DFT results

## orthorhombic Ta3C2N (space group Ama2)
vdW-DF-C09 results
remark: doubtful: it includes the strain energy of another functional's geometry
energy of mixing from TaN and TaC in the P-62m structure: -34.20 meV/atom